We ran DFT (r2SCAN) on a (0001) slab of IrZn2Ge (ca. 8 Å thick, in the ordered crystal's own setting) and found that its density of states within about 0.2 eV of the Fermi energy is 0.208 states/eV per atom.

When the (10-10) surface of SnAs (space group P63/mmc) (13.7 Å film) is calculated with r²SCAN+D3(BJ), the density of states within about 0.2 eV of the Fermi energy is 0.300 states/eV per atom.

We ran DFT (PBEsol) on Hf5In (space group #123) and found that its density of states within about 0.2 eV of the Fermi energy is 1.153 states/eV per atom, its Voigt–Reuss–Hill shear modulus is 50.64 GPa, its isotropic Young's modulus in the Voigt–Reuss–Hill (VRH) scheme is 130.9 GPa, its C11 is 190.9 GPa, its C12 is 41.64 GPa and its C13 is 79.09 GPa.

When the SmScSi(001) surface (space group #139) (7.8 Å thin film) is calculated with HSE12s, the density of states within about 0.2 eV of the Fermi energy is 0.171 states/eV per atom, the spin polarization near the Fermi level is 17.49 % and the maximum local spin moment is 5.926 μB.

When the MgLaZn(10-10) surface (space group #189) (12.7 Å thin film) is calculated with r²SCAN+SOC (remark: doubtful), the density of states within about 0.2 eV of the Fermi energy is 0.969 states/eV per atom.

We ran DFT (PBEsol) on the (10-10) surface of Sc3Pd2In3 (space group P-62m) (6.4 Å film) and found that its density of states within about 0.2 eV of the Fermi energy is 0.966 states/eV per atom.

We ran DFT (PBEsol) on the NiCu5(010) surface (space group #38) (6.3 Å thin film) and found that its density of states within about 0.2 eV of the Fermi energy is 0.456 states/eV per atom.

We ran hybrid DFT (HSE06) on YFeGe (space group #139) and found that its density of states within about 0.2 eV of the Fermi energy is 0.450 states/eV per atom, its spin polarization near the Fermi level is -43.20 % and its maximum local spin moment is 2.344 μB.

When the ScPd2Cu(100) surface (space group #139) (8.0 Å thin film) is calculated with DFT (LDA) (remark: doubtful), the density of states within about 0.2 eV of the Fermi energy is 0.506 states/eV per atom.

When UNCl (uranium nitride chloride) (space group #129) is calculated with DFT (r2SCAN) (remark: doubtful), the density of states within about 0.2 eV of the Fermi energy is 0.520 states/eV per atom and the spin polarization near the Fermi level is 100 %.

We ran HISS on the (110) surface of Mo2IrCo (space group P4/mmm) (7.6 Å film) and found that its density of states within about 0.2 eV of the Fermi energy is 0.577 states/eV per atom.

We ran SOGGA on the Rh2Pd(100) surface (space group #139) (4.0 Å thin film) and found that its density of states within about 0.2 eV of the Fermi energy is 2.079 states/eV per atom.

We ran SOGGA on the Ir2CuO6(100) surface (space group #136) (6.7 Å thin film) and found that its density of states within about 0.2 eV of the Fermi energy is 0.613 states/eV per atom.

We ran DFT (r2SCAN) on Hf3N (space group #167) and found that its density of states within about 0.2 eV of the Fermi energy is 0.625 states/eV per atom.

When the ScHfIrCu(110) surface (space group #216) (9.1 Å thin film) is calculated with vdW-DF3-opt2, the density of states within about 0.2 eV of the Fermi energy is 0.705 states/eV per atom.

We ran DFT (PBEsol) on the (100) surface of YAu2Ga2 (space group P4/nmm) (4.3 Å film) (remark: doubtful: the cells may differ in a second way, such as a distortion that only some of them made, so their differences needn't come from the stated change) and found that its density of states within about 0.2 eV of the Fermi energy is 0.670 states/eV per atom.

We ran v2-sregTM on a (100) slab of NbPd (roughly 9 angstroms thick, using the ordered phase's crystallographic axes, outermost niobium atoms replaced by tantalum) and found that its density of states within about 0.2 eV of the Fermi energy is 0.962 states/eV per atom.

When MnAg3S4 (space group #121) is calculated with DFT (PBEsol), the density of states within about 0.2 eV of the Fermi energy is 0.283 states/eV per atom, the spin polarization near the Fermi level is 82.32 %, the Voigt–Reuss–Hill shear modulus is 10.86 GPa, the isotropic Young's modulus in the Voigt–Reuss–Hill (VRH) scheme is 31.01 GPa, the C11 is 88.04 GPa and the C12 is 70.20 GPa.

We ran SCAN+rVV10 on a (100) slab of Zr2Sn (thickness ≈ 8 Å, Pb substituted for the outermost Sn) and found that its density of states within about 0.2 eV of the Fermi energy is 1.222 states/eV per atom.

When the CaZnIn(10-10) surface (space group #189) (18.8 Å thin film) is calculated with hybrid DFT (HSE06), the density of states within about 0.2 eV of the Fermi energy is 0.431 states/eV per atom.

When a 2D sheet of NiSe2 (nickel diselenide) (space group #164) (2-layer stack) is calculated with optB86b-vdW, the density of states within about 0.2 eV of the Fermi energy is 0.513 states/eV per atom.

When ZrNbSe4 (space group #10) is calculated with rev-vdW-DF2, the density of states within about 0.2 eV of the Fermi energy is 0.453 states/eV per atom.

We ran DFT (r2SCAN) on the BaPd2SnSb(100) surface (space group #129) (7.0 Å thin film) and found that its density of states within about 0.2 eV of the Fermi energy is 0.630 states/eV per atom.

We ran BEEF-vdW on the Hf2ZrN(110) surface (space group #52) (9.4 Å thin film) and found that its density of states within about 0.2 eV of the Fermi energy is 0.851 states/eV per atom.